First-principles data

Compound  Space group  Theory  Electrons' deformation potential [eV]
PbSn3Se4  P21/m  strained cells' levels (r2SCAN, without spin-orbit coupling)  3.2